Calculations on C₄SiTi₂V (space group P3m1) with r2SCAN meta-GGA yield a lowest optical phonon frequency at Γ (imaginary shown as negative) of 97.50 1/cm.
Calculations on Li₃Zn (space group I4/mmm) (using the ZnAl₃ cell parameters) with OFR2 yield a calculated band gap of 0.00 eV.
With HSE06 hybrid DFT, we obtain for MnO₃Zr (space group R-3) a calculated band gap of 4.67 eV.
Calculations on B₂O₆SnTi (space group R-3) ((11-20) biaxial strain, ε = -0.8%) with DFT (PBEsol) yield an atomic volume of 10.9 Å³/atom.
Calculations on D022-GaMn₃ (uniaxially strained by +1% along [001]) with DFT (PBEsol) yield an atomic volume of 12.0 Å³/atom.
With r2SCAN meta-GGA, we obtain for LiZrSe2 (space group P-3m1) (+1.5% uniaxial strain along [0001]) a length of lattice vector a of 3.735 Å, a c-axis lattice parameter of 6.767 Å, a calculated density of 5.203 g cm⁻³, an average distance from each atom to its closest neighbor of 2.737 Å, a min. Li–1NN distance of 2.748 Å and a longest Li–X distance (X = first-shell neighbor) of 2.748 Å.
With r2SCAN+rVV10, we obtain for SbSnTe₃ (space group P2₁/m) a lowest optical phonon frequency at Γ (imaginary shown as negative) of 38.75 1/cm.
With r2SCAN+SOC, we obtain for In2AuSn2 (space group P3m1) an E_form of -0.06 eV atom⁻¹.
Calculations on Ge₂LaSn₂ (space group P-3m1) (using the LaGa₂Ge₂ cell parameters) with DFT-LDA yield a density of states N(E) averaged over approximately E_F ± 0.2 eV of 0.606 states/eV per atom.
Calculations on GeSnV₂ (space group Pmm2) with HSE06 hybrid DFT yield a density of states N(E) averaged over approximately E_F ± 0.2 eV of 0.579 states/eV per atom.
Calculations on CsF₆KLuNa (space group I-4) with HISS+SOC yield a largest normal-mode wavenumber at the simulation cell's Brillouin-zone center of 490.0 1/cm.
With r2SCAN meta-GGA, we obtain for SrAuZnGa (space group R3m) an E_form of -0.49 eV atom⁻¹.
With r2SCAN+D3(BJ)-ATM, we obtain for Bi₂LuNaO₆ (space group R3) a directionally averaged hole effective mass (harmonic mean) of 1.631 m_e.
Calculations on Ba4Cu (space group Pm-3m) with r2SCAN meta-GGA yield a calculated density of 3.665 g cm⁻³, an average distance from each atom to its closest neighbor of 3.532 Å, a length of lattice vector a of 6.524 Å and an average Cu-site bond length (6 nearest neighbors) of 3.262 Å.
With EAM (force field), we obtain for Ti2TaAl9 (space group Fmmm) (remark: doubtful: it relaxed to a cell whose proportions differ from the given one's by over 8%; without LO-TO splitting) a highest phonon wavenumber at q = 0 (without LO–TO splitting) of 298 1/cm.
Calculations on Mo₄S₃Se₃Te₂ (space group P3m1) with rVV10 yield a G_Hill of 29.99 GPa, an E_Hill of 73.91 GPa, an elastic stiffness c11 of 139.7 GPa, an elastic stiffness c12 of 8.52 GPa, an elastic stiffness c13 of 23.02 GPa and an elastic stiffness c33 of 54.96 GPa.
With DFT (PBEsol), we obtain for Al₂Cu₂IrNiW₂ (space group P-4m2) a bulk elastic modulus of 224 GPa.
With r2SCAN meta-GGA, we obtain for NiAl5 (space group C2/m) a bulk elastic modulus of 114 GPa.
With HLE17, we obtain for BiIn₂S₃SeY (space group Pm) a CBM effective mass of 0.35 m_e.
With HSEsol, we obtain for CSi₃ (space group R-3m) a calculated band gap of 0.00 eV.
Calculations on As₃Ga₃InN (space group Pm) (uniaxially strained by +3.6% along [001]) with HSE06 hybrid DFT yield an atomic volume of 21.1 Å³/atom.
Calculations on Au₂Pt (space group Immm) (using the Rh₂Pt cell parameters) with HISS yield a calculated band gap of 0.00 eV.
With DFT (PBEsol), we obtain for CuAl2-type NiTa₂ ((100) in-plane biaxial strain of +2%, no out-of-plane cell relaxation) a lowest optical phonon frequency at Γ (imaginary shown as negative) of 71.95 1/cm.
Calculations on MgTe₆Zn₅ (space group P3m1) ((10-10) biaxial strain, ε = -0.8%) with DFT (PBEsol) (remark: doubtful) yield a ⟨ε_∞⟩ of 8.352 and a n_avg (long-wavelength limit, mean over directions) of 2.890.
Calculations on SnHfSi2O7 (space group C2) with r2SCAN meta-GGA yield an E_form of -2.87 eV atom⁻¹.
With DFT (PBEsol), we obtain for Mo4ZrN4 (space group I4/m) a calculated band gap of 0.00 eV.
With DFT (PBEsol), we obtain for B4P2AsSb (space group P3m1) an elastic stiffness c44 of 101.1 GPa, a Poisson's ratio ν_H in the Hill approximation of 0.180, an empirically estimated Vickers hardness of 17.25 GPa, a polycrystalline longitudinal elastic wave velocity v_l of 7.951 km/s, an aggregate shear-wave velocity V_S of 4.969 km/s and a Debye temperature derived from elastic moduli of 683.6 K.
With PET-MAD-S 1.6 (machine-learned potential), we obtain for Ca₂InLaN (space group P4/mmm) a lowest optical phonon frequency at Γ (imaginary shown as negative) of 79.31 1/cm.
Calculations on BeP₂Rb₄ (space group R-3m) with PET-MAD-S 1.6 (machine-learned potential) yield an elastic stiffness c44 of 4.56 GPa, a Poisson's ratio ν_H in the Hill approximation of 0.323, a polycrystalline longitudinal elastic wave velocity v_l of 3.125 km/s, an aggregate shear-wave velocity V_S of 1.597 km/s and a Debye temperature derived from elastic moduli of 161.6 K.
Calculations on Br₆Li₂NaSb (space group R-3) with r2SCAN meta-GGA yield an E_form of -1.43 eV atom⁻¹.
With DFT (PBEsol), we obtain for KNaO (space group Cmce) (remark: without LO-TO splitting) a highest phonon wavenumber at q = 0 (without LO–TO splitting) of 392 1/cm.
With r2SCAN+D3(BJ), we obtain for HfSe₂TaTe₂ (space group P2/m) an average Ta-site bond length (6 nearest neighbors) of 2.740 Å.